DFT results

[r2SCAN on HSE06 geometries] m-zirconium dioxide, Nb_Zr–La_Zr, charge +1, spin 1/2, about C1 symmetry, nucleus: Zr with 7 O at 2.03 to 2.32 Å, 2.23 Å from the atom with the most spin (remark: a lower, rearranged state exists; the isotropic part lacks core polarization; in a test radical the isotropic part was over 25% off the all-electron value): ⁹¹Zr anisotropic hyperfine coupling constant b (A∥ = a + 2b) = -3.42 MHz